DFT results

[rev-vdW-DF2] 4-layer MoS2 slab in the AbA CaC AcA CaC stacking configuration, site letters run upward through the stack, cations lowercase and anions uppercase (remark: not checked against measurements): site-averaged electrostatic potential difference φ_2 − φ_1 (layers indexed bottom to top) = 69.9 mV, site-averaged electrostatic potential difference φ_3 − φ_2 (layers indexed bottom to top) = -0.3 mV, site-averaged electrostatic potential difference φ_4 − φ_3 (layers indexed bottom to top) = -8.7 mV
[rev-vdW-DF2] 5-layer stack of WS2 in AbA BcB AbA BcB CbC stacking, site letters run upward through the stack, cations lowercase and anions uppercase (remark: not checked against measurements): site-averaged electrostatic potential difference φ_2 − φ_1 (layers indexed bottom to top) = -51.4 mV, site-averaged electrostatic potential difference φ_3 − φ_2 (layers indexed bottom to top) = 60.0 mV, site-averaged electrostatic potential difference φ_4 − φ_3 (layers indexed bottom to top) = -60.9 mV, site-averaged electrostatic potential difference φ_5 − φ_4 (layers indexed bottom to top) = -8.9 mV